Computed values

Si0.5Ge0.5(100) 2×1 with a single H bonded to each dimer atom, etch step (*Ge)(*GeH)(*Si)SiH + HCl(g) → (*Ge)(*GeH)(*Si)SiCl + H2(g) (HCl replacing H), at a site where one Si atom starts bonded to H at 1.49, Si at 2.36, Ge at 2.40, Ge at 2.45 Å, 1.22 nm² cell | r2SCAN+rVV10 (remark: not checked against measurements; one random arrangement of the alloy) | adsorption energy before reaction (negative if bound) -0.17 eV | reaction energy (from the separated reactants to the separated products) -0.86 eV | reaction energy (from the separated reactants to the adsorbed products, before desorption) -0.89 eV | desorption energy of the gaseous product 0.03 eV
α-cristobalite SiO2(101) with 4.9 F per nm², etch step (*O)2SiF2 + CHF3(g) → (*O)SiF3 + *OCHF2 (CHF3 breaking the Si-O back bond; once the site has reacted with 1 HF), 1.63 nm² cell | r2SCAN+rVV10 (remark: not checked against measurements) | adsorption energy before reaction (negative if bound) -0.29 eV | reaction energy (from the separated reactants to the product) 0.02 eV | reaction energy (from the separated reactants to the product, at the best site found) -0.26 eV